DFT results

When InPd2RhSc4 [R-3m, No. 166] is calculated with r2SCAN, the density of states within about 0.4 eV of the Fermi energy is 0.582 states/eV per atom.
When Zr2TaC2 [C2/c] is calculated with r²SCAN-L, the density of states within about 0.4 eV of the Fermi energy is 0.393 states/eV per atom.
When bcc Fe is calculated with r2SCAN, the density of states within about 0.4 eV of the Fermi energy is 0.780 states/eV per atom, the near-E_F spin polarization is -38.89 % and the maximum spin magnetic moment on a single atom is 2.587 μB. In the lab, it shows an ordered moment of 2.2 μB (bcc, for Fe, 0 K, neutron diffraction).
When a neutral S-on-Te antisite in PtS3TeZr [P3m1, No. 156] (24-atom cell) is calculated with r²SCAN+rVV10, the calculated largest spacing between adjacent energy levels near the Fermi level is 0.402 eV and the calculated E_LUMO − E_HOMO is 0.402 eV.